Relaxed structures from a DFT study of these cases:
- an O vacancy with Mg in place of Hf beside it near the interface of amorphous HfO2 on amorphous SiO2
- an O vacancy near the interface of amorphous HfO2 on amorphous SiO2

They can include metastable forms and reference structures, such as a clean host or a free molecule. Learned potentials proposed many of the starting structures, and made any amorphous part.

A periodic cell (Hf39MgO149Si35, charge +2), relaxed in r2SCAN:
224
Lattice="11 0 0 0 11 0 0 0 24.3671" pbc="T T T"
O 7.01 3.664 0.097
Hf 8.034 7.351 0.118
Si 7.997 2.368 0.184
Hf 3.273 10.719 0.242
O 0.769 8.649 0.466
O 1.194 3.269 0.597
O 7.044 1.235 0.945
Hf 4.339 7.583 0.895
O 9.303 2.809 1.089
Hf 10.594 4.635 1.129
O 6.247 8.02 1.238
Hf 10.774 10.259 1.231
O 1.562 0.23 1.286
O 9.054 8.713 1.38
O 8.729 5.838 1.485
Hf 7.265 10.062 1.48
O 3.957 0.841 1.891
O 3.363 9.23 1.926
O 9.075 0.137 1.984
Hf 2.213 2.057 2.061
O 0.669 5.853 2.305
O 4.174 3.358 2.508
O 3.478 6.675 2.486
Hf 5.66 1.93 2.633
O 0.23 1.564 2.947
O 0.241 9.098 2.944
O 5.83 10.736 2.916
O 7.379 3 2.988
Hf 9.237 1.887 3.09
O 9.829 4.126 3.236
Hf 7.917 4.971 3.197
Hf 1.703 7.649 3.237
O 7.568 9.109 3.296
Hf 9.373 8.267 3.394
O 1.565 3.448 3.507
Hf 3.749 10.429 3.533
Hf 4.04 5.059 3.665
O 5.999 5.49 3.665
O 2.555 0.971 3.951
O 8.177 0.588 4.348
Hf 0.387 5.017 4.317
O 8.39 6.651 4.324
O 10.966 7.119 4.416
O 5.343 1.614 4.554
O 2.228 5.949 4.608
O 2.792 8.728 4.551
Hf 6.704 10.074 4.839
Hf 1.118 1.934 5.004
O 10.011 2.303 5.172
O 3.881 3.831 5.312
O 9.274 9.089 5.291
O 4.706 10.162 5.285
O 7.685 4.42 5.441
O 6.177 8.159 5.506
O 0.287 0.122 5.613
O 4.496 6.278 5.604
Hf 6.588 6.192 5.727
O 1.302 3.859 5.837
O 10.226 5.296 6.022
Hf 9.215 0.326 6.061
Hf 4.44 2.086 6.247
Hf 9.875 7.328 6.205
Hf 4.196 8.345 6.215
O 2.417 1.543 6.644
Hf 9.117 3.611 6.554
Hf 2.838 5.155 6.591
O 7.322 10.637 6.687
O 8.111 6.805 7.059
O 0.503 8.13 7.071
O 8.436 1.824 7.168
Hf 0.888 10.178 7.225
O 5.961 2.835 7.348
O 2.769 9.531 7.535
O 4.883 0.537 7.604
O 3.363 6.89 7.648
O 9.881 10.332 7.748
O 0.143 3.11 7.921
O 3.487 3.662 7.907
O 1.289 5.598 7.96
O 5.946 5.687 7.974
O 5.109 8.687 8.036
Hf 6.818 0.979 8.232
O 8.897 4.266 8.461
Hf 1.968 2.241 8.574
O 0.928 0.51 8.721
Hf 1.685 7.517 8.7
Hf 5.328 3.947 8.991
Hf 7.89 6.078 8.963
Hf 4.097 10.302 9.065
Hf 10.903 4.663 9.193
O 9.886 6.537 9.226
Hf 4.869 7.199 9.416
O 8.513 1.113 9.629
O 3.433 1.334 9.567
O 0.457 8.986 9.605
O 6.147 10.449 9.614
Hf 10.136 10.825 9.748
O 6.178 2.304 9.813
O 6.918 7.591 9.767
O 3.205 8.279 9.804
O 6.971 4.665 10.143
O 4.048 5.302 10.167
O 1.523 3.616 10.275
Hf 8.075 2.938 10.535
O 1.147 6.331 10.454
O 9.078 9.289 10.672
O 9.953 3.738 10.834
Hf 10.435 7.714 10.893
Hf 7.067 9.304 11.014
O 10.873 0.941 11.149
O 3.834 10.437 11.191
O 5.149 8.224 11.308
Mg 3.979 1.354 11.496
Hf 2.427 5.199 11.523
O 8.949 6.683 11.832
Hf 0.345 2.634 11.93
O 7.307 10.927 12.109
Si 4.165 9.212 12.181
O 2.394 2.123 12.333
O 7.865 2.467 12.394
O 0.415 7.797 12.56
O 5.401 1.615 12.743
Si 6.939 1.249 12.978
O 0.992 4.479 12.972
O 3.471 5.923 13.015
O 7.274 8.241 12.976
O 2.927 8.644 13.042
Si 8.4 7.069 13.289
O 5.215 9.738 13.341
Si 1.946 1.534 13.82
O 0.386 1.944 13.793
O 2.164 10.95 13.851
O 7.706 5.879 14.118
Si 0.082 7.667 14.131
Si 6.16 8.699 14.142
O 9.47 7.823 14.247
O 9.668 4.236 14.26
Si 2.327 9.437 14.344
Si 4.322 6.067 14.387
O 5.362 7.333 14.397
O 7.351 0.955 14.517
Si 0.246 4.665 14.472
O 5.062 4.637 14.607
O 0.473 6.238 14.746
O 2.845 2.248 14.921
O 0.923 8.831 14.856
Si 8.396 4.802 15.129
O 7.029 9.434 15.282
O 3.373 9.356 15.568
O 7.228 3.835 15.724
Si 7.619 10.922 15.716
O 0.72 3.931 15.82
O 3.472 6.332 15.755
Si 5.614 3.944 15.977
O 9.171 0.003 16.198
O 4.967 2.494 16.32
Si 3.413 2.054 16.421
O 9.102 5.518 16.387
O 0.296 1.483 16.846
O 3.094 0.561 16.917
O 6.792 0.335 17.032
Si 0.895 2.99 17.126
Si 3.346 9.987 17.058
O 5.093 4.877 17.217
Si 4.219 6.256 17.204
Si 9.982 0.708 17.426
O 2.496 2.972 17.394
O 5.343 7.403 17.419
O 4.756 9.863 17.756
Si 8.931 5.761 17.968
O 2.346 9.13 17.991
O 9.133 1.849 18.236
O 7.634 6.613 18.244
Si 6.164 10.428 18.193
O 3.124 6.545 18.359
O 0.15 3.516 18.47
O 10.216 6.576 18.482
O 7.032 9.103 18.539
Si 6.451 7.59 18.588
O 10.325 10.592 18.555
O 8.703 4.378 18.759
Si 9.678 3.142 19.06
Si 2.589 7.926 19.06
O 5.98 0.317 19.506
O 1.206 7.618 19.764
Si 10.663 7.248 19.87
O 5.885 7.185 20.056
Si 9.882 10.221 20.073
O 3.614 8.416 20.236
O 9.855 8.614 20.219
O 8.426 10.803 20.46
Si 7.014 0.538 20.705
O 9.668 2.898 20.679
O 7.189 2.126 20.845
O 10.44 6.167 21.071
Si 4.705 7.574 21.09
O 10.945 10.905 21.105
Si 8.366 2.876 21.644
O 3.94 6.277 21.696
O 6.318 10.973 22.045
O 7.826 4.343 22.051
O 5.391 8.483 22.275
Si 0.436 0.323 22.573
O 0.995 1.862 22.608
Si 10.664 6.565 22.624
O 1.053 7.469 22.555
O 5.194 4.213 22.673
O 2.591 4.102 22.799
Si 3.873 5.139 22.862
O 1.737 10.27 22.931
Si 6.112 9.731 23.016
O 8.564 2.057 23.056
O 9.433 7.441 23.148
Si 6.675 4.616 23.166
Si 1.958 2.801 23.531
Si 1.602 8.645 23.474
O 6.747 6.146 23.605
O 10.785 5.328 23.681
O 7.487 9.34 23.797
O 10.424 10.99 23.764
O 3.182 8.607 23.859
O 3.058 1.783 24.177
O 3.925 5.919 24.277
O 5.236 10.252 24.31

A periodic cell (Hf39MgO149Si35, charge +2), relaxed in r2SCAN:
224
Lattice="11 0 0 0 11 0 0 0 24.3671" pbc="T T T"
Hf 7.973 7.333 0.066
Si 7.938 2.308 0.156
O 6.943 3.626 0.16
Hf 3.181 10.698 0.224
O 0.579 8.613 0.432
O 1.104 3.245 0.606
O 6.965 1.157 0.873
Hf 4.268 7.598 0.891
O 9.27 2.753 1.006
Hf 10.562 4.672 1.109
O 8.696 5.735 1.219
O 1.496 0.157 1.32
O 6.196 8.046 1.274
Hf 10.713 10.219 1.294
O 8.95 8.624 1.46
Hf 7.248 10.018 1.504
O 3.874 0.794 1.855
O 3.346 9.213 1.918
O 9.022 0.139 1.999
Hf 2.136 2.037 2.052
O 4.11 3.257 2.34
O 0.579 5.875 2.381
Hf 5.614 1.851 2.465
O 3.343 6.669 2.468
Hf 7.734 4.86 2.842
O 7.333 2.876 2.857
O 5.751 10.684 2.85
O 0.228 1.558 2.978
O 0.19 8.962 3.018
Hf 9.295 1.919 3.072
O 9.728 4.197 3.086
O 5.813 5.423 3.274
Hf 1.614 7.484 3.334
O 1.659 3.529 3.496
Hf 3.882 4.923 3.463
Hf 9.313 8.238 3.509
O 7.678 9.361 3.453
Hf 3.676 10.399 3.526
O 8.112 6.659 3.85
O 2.572 0.996 3.931
O 8.369 0.715 4.498
O 5.531 1.512 4.467
Hf 0.243 4.815 4.461
O 2.161 5.854 4.63
O 10.811 6.923 4.62
O 2.817 8.688 4.577
Hf 6.605 10.372 4.822
Hf 1.178 2.016 5.004
O 10.153 2.809 5.043
O 7.521 4.486 5.043
O 4.011 3.79 5.184
Hf 6.644 6.364 5.284
O 6.121 8.351 5.32
O 4.593 10.322 5.382
O 4.568 6.314 5.496
O 9.298 8.907 5.523
O 0.287 0.24 5.573
O 1.387 3.782 6.066
Hf 9.324 10.962 6.125
Hf 4.728 2.173 6.152
Hf 4.242 8.364 6.151
Hf 8.662 3.514 6.345
O 10.101 5.094 6.32
Hf 2.96 5.162 6.47
Hf 10.041 7.244 6.507
O 2.475 1.39 6.61
O 7.309 10.655 6.707
O 7.977 6.669 6.836
O 6.498 2.646 6.923
O 0.604 8.5 7.015
O 8.878 1.673 7.12
Hf 1.256 10.53 7.213
O 1.194 5.961 7.425
O 3.51 6.855 7.643
O 3.869 3.704 7.744
O 2.921 9.462 7.68
O 10.316 10.594 7.897
O 4.631 0.948 7.992
O 5.214 8.726 8.001
Hf 7.188 1.091 8.246
O 5.882 5.616 8.24
O 8.907 4.148 8.329
Hf 1.792 7.661 8.495
Hf 2.661 2.175 8.585
Hf 10.916 4.832 8.602
O 9.81 6.741 8.74
Hf 7.802 5.996 8.874
O 1.55 0.516 8.973
Hf 4.469 10.29 9.05
O 1.172 3.348 9.191
Hf 4.984 7.194 9.348
O 6.461 10.525 9.424
Hf 5.275 3.992 9.466
O 8.763 1.107 9.613
O 6.547 2.412 9.634
O 7.019 7.59 9.738
O 0.628 8.987 9.729
O 0.984 6.248 9.893
Hf 10.478 10.874 9.893
O 3.815 2.651 10.132
O 3.123 7.812 10.055
O 7.146 4.679 10.288
Hf 8.387 3 10.503
O 4.347 5.532 10.457
O 10.17 4.104 10.59
Hf 10.484 7.562 10.613
O 9.295 9.319 10.66
Hf 7.287 9.429 10.912
O 5.182 8.707 10.992
O 3.984 10.857 11.034
O 10.93 1.301 11.108
Hf 0.769 3.082 11.351
Hf 2.634 6.261 11.497
O 8.933 6.613 11.535
Mg 4.019 1.737 11.85
O 2.088 4.47 11.758
Si 4.256 9.598 12.042
O 7.349 10.937 12.108
O 0.719 7.174 12.241
O 8.091 2.453 12.307
O 2.168 1.788 12.46
O 2.852 9.162 12.721
O 5.578 1.819 12.843
O 7.279 8.168 12.792
Si 7.074 1.332 12.954
Si 8.406 6.963 13.01
O 3.442 6.616 13.257
O 5.25 9.756 13.324
O 0.273 3.313 13.521
Si 0.21 7.168 13.802
O 9.662 7.637 13.802
Si 1.572 1.28 13.86
O 7.755 5.81 13.919
O 0.026 1.936 14.004
Si 6.299 8.748 14.039
O 1.229 10.719 13.977
Si 2.12 9.391 14.176
O 0.327 5.686 14.411
O 7.555 1.043 14.493
O 4.755 4.84 14.648
Si 4.305 6.4 14.587
O 5.568 7.443 14.598
O 1.131 8.197 14.591
Si 10.844 4.232 14.874
O 2.548 1.77 15.022
O 9.275 4.005 14.968
O 7.303 9.473 15.05
Si 8.067 5.012 15.311
O 3.171 9.563 15.368
Si 7.804 10.936 15.614
O 6.872 4.12 15.882
O 4.816 2.46 16.024
Si 5.269 4.002 15.95
O 3.553 6.701 16
O 9.344 10.945 16.137
O 0.551 3.803 16.22
Si 3.371 1.868 16.412
O 8.584 6.057 16.441
Si 3.488 9.875 16.924
O 6.964 0.177 16.974
O 0.429 1.26 17.03
O 3.417 0.455 17.147
O 5.012 9.489 17.209
O 4.616 4.672 17.276
Si 0.95 2.762 17.408
O 2.551 2.808 17.444
Si 4.183 6.219 17.427
Si 10.029 0.554 17.476
O 5.573 6.972 17.72
Si 8.923 5.83 18.016
O 2.56 9.087 17.972
Si 6.241 10.167 17.99
O 9.159 1.716 18.223
O 8.956 4.259 18.322
O 10.289 6.596 18.402
O 7.121 8.901 18.506
O 3.129 6.56 18.594
O 10.253 10.414 18.6
O 0.274 3.18 18.813
Si 6.573 7.42 18.891
Si 9.668 3.022 19.045
O 7.801 6.418 18.984
Si 2.596 7.991 19.167
O 5.848 0.03 19.299
O 1.127 7.832 19.729
Si 10.641 7.258 19.84
Si 9.739 10.126 20.113
O 5.873 7.3 20.334
O 9.718 8.522 20.279
O 3.553 8.458 20.407
O 8.268 10.72 20.394
Si 6.799 0.356 20.561
O 9.35 2.908 20.626
O 6.917 1.951 20.763
O 10.485 6.117 20.996
O 10.736 10.866 21.17
Si 4.597 7.557 21.272
Si 8.05 2.77 21.573
O 3.826 6.21 21.735
O 6.094 10.737 21.873
O 7.513 4.23 22.005
O 0.964 7.499 22.503
Si 0.277 0.304 22.618
O 0.826 1.847 22.613
Si 10.623 6.527 22.564
O 5.233 8.335 22.57
O 2.434 4.076 22.796
O 5.01 4.143 22.84
Si 3.707 5.104 22.93
O 1.595 10.267 22.935
O 8.341 1.979 22.983
O 9.328 7.342 23.053
Si 6.01 9.681 23.058
Si 6.512 4.564 23.236
Si 1.817 2.767 23.525
Si 1.463 8.649 23.477
O 10.818 5.327 23.637
O 6.622 6.095 23.665
O 7.431 9.354 23.788
O 10.307 10.989 23.849
O 3.032 8.612 23.896
O 2.925 1.741 24.142
O 3.74 5.92 24.321
O 5.15 10.284 24.303

A periodic cell (Hf39MgO149Si35, charge +3, net moment 1 μB), relaxed in r2SCAN:
224
Lattice="11 0 0 0 11 0 0 0 24.3671" pbc="T T T"
Hf 7.992 7.338 0.094
Si 7.942 2.294 0.179
O 6.963 3.61 0.162
Hf 3.237 10.695 0.21
O 0.682 8.614 0.502
O 1.127 3.255 0.594
Hf 4.293 7.553 0.868
O 7.01 1.164 0.958
O 9.265 2.746 1.058
Hf 10.538 4.609 1.085
O 1.549 0.183 1.302
O 8.687 5.706 1.299
O 6.199 8.026 1.267
Hf 10.759 10.238 1.314
O 8.969 8.601 1.487
Hf 7.243 10.008 1.533
O 3.955 0.814 1.841
O 3.388 9.216 1.896
Hf 2.208 2.047 2.012
O 9.028 0.068 2.051
O 0.531 5.883 2.347
O 4.103 3.29 2.469
O 3.375 6.644 2.46
Hf 5.611 1.886 2.64
O 0.169 1.552 2.929
Hf 7.793 4.885 2.933
O 7.338 2.906 2.964
O 0.189 9.031 3.017
O 5.813 10.748 2.962
Hf 9.209 1.845 3.088
O 9.732 4.109 3.197
Hf 1.629 7.573 3.256
O 7.566 9.171 3.43
O 1.605 3.523 3.503
O 5.876 5.418 3.467
Hf 3.734 10.411 3.484
Hf 3.901 4.986 3.604
Hf 9.329 8.251 3.554
O 2.507 0.941 3.826
O 8.213 6.564 4.056
Hf 0.267 4.994 4.307
O 8.22 0.581 4.469
O 2.82 8.679 4.499
O 5.311 1.628 4.613
O 2.156 5.934 4.623
O 10.904 7.079 4.592
Hf 1.044 1.892 4.868
Hf 6.678 10.156 4.919
O 9.964 2.354 5.222
O 3.8 3.837 5.323
O 7.451 4.347 5.323
O 4.658 10.176 5.289
Hf 6.617 6.232 5.434
O 0.243 0.083 5.473
O 4.502 6.256 5.546
O 6.16 8.21 5.511
O 9.243 8.934 5.527
O 1.264 3.816 5.798
O 10.099 5.176 6.004
Hf 4.172 8.298 6.064
Hf 9.267 0.312 6.159
Hf 4.344 2.119 6.275
O 2.366 1.342 6.41
Hf 8.858 3.643 6.451
Hf 10.018 7.279 6.489
Hf 2.824 5.186 6.603
O 7.413 10.565 6.8
O 8.022 6.602 6.953
O 0.451 8.584 7.127
Hf 1.33 10.655 7.113
O 8.385 1.832 7.198
O 2.855 9.386 7.37
O 5.859 2.868 7.455
O 1.065 5.953 7.576
O 4.786 0.63 7.72
O 3.404 6.883 7.7
O 10.488 0.039 7.923
O 3.341 3.685 7.935
O 5.047 8.744 8.031
O 0.573 3.212 8.191
Hf 6.787 0.991 8.254
O 5.755 5.698 8.288
O 8.951 4.249 8.46
Hf 1.677 7.765 8.515
O 2.232 0.425 8.892
Hf 7.743 6.036 8.934
O 9.789 6.778 8.945
Hf 10.969 4.823 9.111
Hf 4.023 10.327 9.094
Hf 5.228 3.797 9.193
Hf 2.097 2.439 9.264
Hf 4.777 7.149 9.525
O 6.165 10.443 9.548
O 8.639 1.053 9.656
O 6.875 7.633 9.717
O 3.181 8.477 9.729
O 6.417 2.245 9.83
O 0.48 9.133 9.774
Hf 10.303 10.937 9.865
O 1.049 6.483 10.104
O 3.881 2.626 10.181
O 6.984 4.601 10.21
Hf 8.26 2.987 10.366
O 3.833 5.661 10.481
O 0.378 1.46 10.559
O 1.485 3.999 10.596
Hf 10.406 7.692 10.735
O 9.131 9.378 10.71
O 9.984 4.035 10.814
Hf 7.096 9.318 10.895
O 5.128 8.45 11.247
O 3.955 10.771 11.214
O 8.794 6.669 11.509
Mg 4.116 1.664 11.845
Hf 2.167 5.668 11.756
Hf 0.243 2.884 12.025
Si 4.207 9.457 12.145
O 7.313 10.95 12.107
O 8.463 2.344 12.269
O 2.302 2.167 12.428
O 0.604 7.105 12.411
O 5.867 1.762 12.769
O 7.196 8.201 12.844
O 2.887 8.816 12.813
Si 7.43 1.304 12.978
Si 8.31 6.987 13.011
O 0.931 4.472 13.23
O 3.312 6.124 13.289
O 5.202 9.813 13.408
O 0.199 1.861 13.735
Si 1.782 1.538 13.847
O 9.522 7.734 13.783
O 2.08 10.977 13.848
O 7.704 5.801 13.901
Si 0.101 7.449 13.953
Si 6.202 8.733 14.099
Si 2.237 9.437 14.185
O 0.791 8.797 14.438
O 7.795 0.986 14.501
O 9.636 4.248 14.537
O 5.401 7.402 14.492
Si 4.301 6.18 14.559
Si 0.209 4.655 14.734
O 5.002 4.712 14.665
O 2.667 2.217 14.991
O 0.383 6.249 14.97
O 7.231 9.449 15.113
Si 8.284 4.917 15.157
O 3.162 9.22 15.466
O 7.17 3.871 15.698
Si 7.88 10.864 15.667
Si 5.561 3.915 15.979
O 3.558 6.407 15.984
O 0.711 3.915 16.056
O 4.954 2.419 16.151
O 9.408 10.828 16.203
Si 3.419 1.963 16.405
O 8.711 5.895 16.372
O 3.216 0.444 16.864
O 0.431 1.386 16.902
Si 3.459 9.861 16.922
O 7.019 0.267 16.96
O 5.01 9.691 17.223
Si 0.988 2.883 17.288
O 5.038 4.7 17.307
Si 4.313 6.158 17.407
Si 10.125 0.584 17.461
O 2.596 2.855 17.481
O 5.555 7.162 17.614
Si 8.94 5.778 17.976
O 2.612 9.075 18.037
Si 6.267 10.293 17.998
O 9.215 1.709 18.215
O 8.844 4.238 18.413
O 10.317 6.5 18.404
O 7.135 9.006 18.476
O 3.254 6.493 18.579
O 10.446 10.49 18.61
O 0.261 3.309 18.669
O 7.799 6.502 18.808
Si 6.586 7.515 18.8
Si 9.695 3.032 19.031
Si 2.672 7.91 19.164
O 5.915 0.147 19.315
O 1.208 7.675 19.715
Si 10.688 7.202 19.815
Si 9.846 10.134 20.078
O 9.814 8.523 20.191
O 5.927 7.321 20.259
O 8.367 10.73 20.331
O 3.594 8.422 20.412
Si 6.911 0.384 20.563
O 9.469 2.884 20.636
O 7.031 1.972 20.797
O 10.478 6.116 21.018
Si 4.677 7.545 21.244
O 10.805 10.831 21.193
Si 8.172 2.779 21.601
O 3.92 6.191 21.711
O 6.221 10.726 21.864
O 7.631 4.239 22.037
O 5.315 8.331 22.539
Si 0.325 0.288 22.635
O 0.877 1.831 22.623
Si 10.626 6.527 22.578
O 0.979 7.481 22.55
O 2.486 4.068 22.773
O 5.083 4.123 22.798
Si 3.777 5.08 22.893
O 8.418 1.979 23.022
Si 6.077 9.677 23.046
O 1.643 10.254 22.966
O 9.354 7.361 23.087
Si 6.574 4.551 23.23
Si 1.86 2.774 23.515
Si 1.512 8.633 23.505
O 10.781 5.302 23.647
O 6.669 6.08 23.678
O 7.471 9.346 23.827
O 3.094 8.594 23.878
O 10.346 10.975 23.86
O 2.969 1.771 24.172
O 3.792 5.885 24.293
O 5.201 10.3 24.277

A periodic cell (Hf39MgO149Si35, charge +3, net moment 1 μB), relaxed in r2SCAN:
224
Lattice="11 0 0 0 11 0 0 0 24.3671" pbc="T T T"
O 6.977 3.617 0.137
Hf 7.981 7.349 0.12
Si 7.964 2.313 0.171
Hf 3.22 10.708 0.234
O 0.717 8.604 0.539
O 1.117 3.277 0.635
Hf 4.298 7.579 0.865
O 7.019 1.185 0.953
O 9.28 2.764 1.063
Hf 10.513 4.641 1.109
O 6.201 8.054 1.275
Hf 10.741 10.224 1.308
O 1.522 0.2 1.359
O 8.665 5.737 1.357
O 8.979 8.636 1.502
Hf 7.26 10.037 1.537
O 3.925 0.84 1.873
O 3.388 9.25 1.894
O 9.046 0.112 2.056
Hf 2.183 2.065 2.056
O 4.116 3.312 2.445
O 0.518 5.921 2.361
O 3.365 6.687 2.444
Hf 5.631 1.912 2.608
O 5.803 10.771 2.938
O 0.199 1.606 3.002
O 7.35 2.943 2.961
Hf 7.786 4.931 3.024
O 0.184 9.069 3.04
Hf 9.229 1.884 3.108
O 9.744 4.134 3.223
Hf 1.625 7.608 3.242
O 7.575 9.224 3.441
O 1.614 3.575 3.538
O 5.876 5.471 3.464
Hf 3.718 10.449 3.495
Hf 3.926 5.016 3.552
Hf 9.33 8.297 3.597
O 2.561 1.024 3.949
O 8.22 6.624 4.14
Hf 0.256 5.045 4.33
O 8.244 0.619 4.476
O 2.821 8.722 4.493
O 5.41 1.647 4.596
O 2.168 5.984 4.596
O 10.909 7.117 4.618
Hf 1.052 1.957 4.945
Hf 6.666 10.232 4.905
O 9.969 2.393 5.256
O 3.861 3.879 5.262
O 7.461 4.413 5.328
O 4.641 10.254 5.302
O 0.277 0.142 5.544
O 4.51 6.334 5.537
Hf 6.628 6.302 5.546
O 6.155 8.279 5.505
O 9.265 8.995 5.558
O 1.297 3.884 5.784
O 10.09 5.209 6.042
Hf 4.166 8.372 6.067
Hf 9.263 0.337 6.191
Hf 4.418 2.171 6.227
Hf 8.843 3.663 6.481
Hf 2.869 5.281 6.512
Hf 9.997 7.305 6.526
O 2.341 1.5 6.627
O 7.375 10.619 6.788
O 8.036 6.698 7.022
O 8.393 1.848 7.231
O 0.462 8.58 7.171
Hf 1.267 10.643 7.203
O 5.902 2.881 7.42
O 2.843 9.43 7.391
O 1.131 5.899 7.579
O 3.419 6.935 7.679
O 4.705 0.705 7.762
O 3.461 3.783 7.803
O 5.043 8.791 8.038
O 10.419 10.978 7.975
O 0.483 3.109 8.099
O 5.832 5.732 8.229
Hf 6.759 1.012 8.266
O 8.94 4.271 8.47
Hf 1.661 7.717 8.554
Hf 2.267 2.445 8.792
O 9.865 6.755 8.921
O 2.135 0.412 8.985
Hf 7.808 6.083 9.044
Hf 10.974 4.747 9.053
Hf 3.99 10.326 9.101
Hf 5.235 3.87 9.196
Hf 4.795 7.162 9.483
O 6.117 10.431 9.511
O 8.521 1.008 9.672
O 6.812 7.65 9.733
O 3.156 8.441 9.748
O 6.354 2.262 9.84
O 0.443 9.036 9.844
Hf 10.124 10.779 9.933
O 3.85 2.598 10.049
O 1.058 6.355 10.09
O 6.979 4.592 10.206
O 3.962 5.527 10.347
Hf 8.208 2.948 10.416
O 1.558 3.82 10.373
O 9.034 9.194 10.658
O 10.037 3.859 10.783
Hf 10.454 7.605 10.826
Hf 7.022 9.351 10.935
O 10.976 1.066 11.081
O 4.024 10.754 11.22
O 8.707 6.471 11.282
O 5.068 8.407 11.302
Mg 4.096 1.653 11.716
Hf 2.275 5.598 11.69
Hf 0.467 2.807 11.829
O 7.373 10.895 12.124
Si 4.205 9.468 12.207
O 8.003 2.464 12.331
O 0.902 7.086 12.335
O 2.327 1.917 12.472
Si 8.345 6.88 12.813
O 7.25 8.115 12.788
O 5.685 1.822 12.948
O 2.819 9.079 12.913
Si 7.237 1.212 13.014
O 1.092 4.48 12.985
O 3.446 6.191 13.165
O 9.732 7.656 13.236
O 5.285 9.76 13.427
Si 0.225 7.237 13.835
O 0.377 2.426 13.934
O 7.843 5.79 13.852
Si 1.75 1.516 13.955
O 1.344 10.966 14.014
Si 6.305 8.666 14.081
Si 2.033 9.536 14.272
O 7.668 0.931 14.528
O 9.587 4.021 14.458
Si 0.22 4.253 14.528
Si 4.343 6.183 14.506
O 5.501 7.353 14.51
O 4.969 4.685 14.633
O 0.852 8.494 14.582
O 0.225 5.936 14.717
O 2.847 1.899 15.035
Si 8.363 4.854 15.105
O 7.363 9.364 15.081
O 3.072 9.59 15.478
O 7.173 3.917 15.676
Si 7.933 10.806 15.663
O 3.553 6.464 15.901
O 0.746 3.894 16.021
Si 5.574 3.933 15.958
O 9.485 10.875 16.13
O 5.03 2.427 16.216
O 8.835 5.832 16.303
Si 3.515 1.943 16.52
O 0.514 1.379 16.911
O 7.128 0.153 17
Si 3.481 9.946 16.997
O 5.049 9.686 17.145
O 3.34 0.526 17.242
Si 1.032 2.906 17.27
O 5.019 4.748 17.253
Si 10.18 0.593 17.431
O 2.643 2.948 17.435
Si 4.243 6.174 17.355
O 5.435 7.203 17.677
Si 8.97 5.763 17.919
O 2.639 9.046 18.02
Si 6.276 10.241 18.01
O 9.269 1.719 18.177
O 8.89 4.238 18.403
O 10.298 6.535 18.413
O 3.136 6.438 18.503
O 7.081 8.953 18.569
O 10.458 10.485 18.581
O 0.306 3.313 18.66
O 7.743 6.444 18.656
Si 6.54 7.447 18.818
Si 9.739 3.032 19.015
Si 2.662 7.872 19.138
O 5.916 0.15 19.292
O 1.204 7.702 19.736
Si 10.681 7.225 19.824
Si 9.858 10.156 20.059
O 9.81 8.548 20.198
O 5.96 7.174 20.302
O 3.652 8.359 20.344
O 8.382 10.765 20.291
Si 6.918 0.394 20.537
O 9.487 2.872 20.617
O 7.037 1.978 20.79
O 10.46 6.143 21.031
Si 4.696 7.502 21.242
O 10.818 10.855 21.179
Si 8.189 2.781 21.585
O 3.884 6.194 21.744
O 6.247 10.721 21.841
O 7.645 4.242 22.015
O 5.319 8.338 22.517
Si 0.317 0.295 22.636
Si 10.607 6.548 22.593
O 0.967 7.493 22.567
O 0.859 1.842 22.659
O 2.484 4.073 22.817
O 5.093 4.135 22.788
Si 3.782 5.078 22.922
O 8.444 1.992 23.015
Si 6.069 9.69 23.032
O 1.635 10.262 22.99
O 9.35 7.394 23.116
Si 6.59 4.559 23.21
Si 1.517 8.635 23.52
Si 1.841 2.785 23.554
O 10.753 5.319 23.663
O 6.693 6.088 23.661
O 7.453 9.363 23.84
O 3.1 8.599 23.874
O 10.334 10.952 23.851
O 2.944 1.778 24.21
O 5.17 10.333 24.236
O 3.828 5.883 24.322
